Simulation summary

ordered CdSe₀.₁₂₅S₀.₃₇₅Te₀.₅ (Pm, no. 6), at 3 GPa | HSE | volume 28.9 Å³ per atom